Within r²SCAN, Ba3Zn2Sn4 (space group C2/m) is found to have a DOS within ~0.4 eV of E_F of 0.282 states/eV per atom.
Within r2SCAN-L, ZrRhSn (space group P-62c) is found to have a DOS within ~0.4 eV of E_F of 0.400 states/eV per atom.
A C atom occupying a N lattice site (CN) (next to 3 Ca, 2 Hf and 1 Ta) in Ca2HfTaN4 (space group P2/m) (1 in every 16 substituted) was studied in r2SCAN+SOC, where its DOS within ~0.4 eV of E_F equals 0.167 states/eV per atom.
PdAl5 (space group I4/mcm) was studied in HSE, where its DOS within ~0.4 eV of E_F equals 0.217 states/eV per atom.
An As atom occupying a N lattice site (AsN) in TaMoN (space group P4/nmm) (6.25% As doping) was studied in rev-vdW-DF2, where its DOS within ~0.4 eV of E_F equals 0.296 states/eV per atom.
A neutral Al vacancy (site 2 of 3) in Ba2Ag3ZnAl4 (space group P-4m2) (40-atom cell) was studied in r²SCAN (remark: doubtful: the average over energy may be far from the value at the Fermi level itself, and can even change the other way), where its DOS within ~0.4 eV of E_F equals 0.566 states/eV per atom.
Ta2W4PS9Se2 (space group P1) (long dopant–dopant distance) was studied in DFT-LDA, where its DOS within ~0.4 eV of E_F equals 0.450 states/eV per atom.
A neutral missing W atom (VW) (site 1 of 7) in Ta4NbW11 (space group P-4m2) (32 atoms per supercell) was studied in r²SCAN, where its DOS within ~0.4 eV of E_F equals 0.566 states/eV per atom.
Within SCAN+rVV10, an In atom occupying a Mg lattice site (InMg) in Mg2TaPd9 (space group P4/mmm) (1 in every 8 substituted) is found to have a DOS within ~0.4 eV of E_F of 0.652 states/eV per atom.
Within HSE, a neutral missing Pd atom (VPd) in Ta3Pd2 (space group I4/mmm) (25 atoms per supercell) is found to have a DOS within ~0.4 eV of E_F of 0.589 states/eV per atom.
Within HSE, ZrPtPd2 (space group P4/mmm) (remark: doubtful: the average over energy may be far from the value at the Fermi level itself, and can even change the other way) is found to have a DOS within ~0.4 eV of E_F of 0.333 states/eV per atom.
An Al atom occupying a Si lattice site (AlSi) in nickel monosilicide (NiSi) (space group Pmmn) (6.25% Al doping) was studied in SCAN, where its DOS within ~0.4 eV of E_F equals 0.233 states/eV per atom.
Within HSE, a neutral missing Ta atom (VTa) (next to 7 Pt, 1 Rh and 4 Ta) in Ta6RhPt5 (space group Immm) (36 atoms per supercell) is found to have a DOS within ~0.4 eV of E_F of 0.505 states/eV per atom.
A vanadium atom occupying a Mo lattice site in TiMoAlN (space group P6_3mc) (1 in every 8 substituted) was studied in r2SCAN+D3(BJ)-ATM+SOC, where its DOS within ~0.4 eV of E_F equals 0.539 states/eV per atom.
Within optB88-vdW, a neutral missing N atom (VN) (site 2 of 2) in Zr8In2C3N3 (space group P-3m1) (48 atoms per supercell) is found to have a DOS within ~0.4 eV of E_F of 0.342 states/eV per atom.
Within r2SCAN+rVV10, a neutral missing N atom (Va_N) (site 4 of 6) in Hf3Zr2VN6 (space group P4mm) (48 atoms per supercell) (remark: not the ground state) is found to have a DOS within ~0.4 eV of E_F of 0.344 states/eV per atom, a spin polarization near E_F of 16.79 % and a maximum atom-resolved spin moment of 1.940 μ_B.
Within GGA-PBEsol, ZrPtGe (space group P6_3mc) is found to have a DOS within ~0.4 eV of E_F of 0.261 states/eV per atom.
Ge3Sn5 (space group I-42m) was studied in DFT-LDA, where its DOS within ~0.4 eV of E_F equals 0.095 states/eV per atom.
HfTiN2 (space group R-3m) was studied in r2SCAN+SOC, where its DOS within ~0.4 eV of E_F equals 0.398 states/eV per atom.
Within HSE, the neutral H interstitial (H_i) in Au5Al (space group P-62m) (36 atoms per supercell) is found to have a DOS within ~0.4 eV of E_F of 0.250 states/eV per atom.
La2Pt4CuSi3 (space group C222) was studied in r²SCAN (remark: doubtful), where its DOS within ~0.4 eV of E_F equals 0.489 states/eV per atom.
A neutral missing Si atom (VSi) (site 3 of 5) in Sn3Si5CGe7 (space group Cm) (48 atoms per supercell) was studied in DFT-LDA, where its DOS within ~0.4 eV of E_F equals 0.171 states/eV per atom.
Within AM05, a neutral Sb vacancy (next to 3 Sn) in BaGaSnSb3 (space group P21/m) (24-atom cell) is found to have a DOS within ~0.4 eV of E_F of 0.310 states/eV per atom.
A neutral O interstitial (O_i) in RbO8 (space group P4/mmm) (36 atoms per supercell) was studied in rVV10, where its DOS within ~0.4 eV of E_F equals 0.649 states/eV per atom.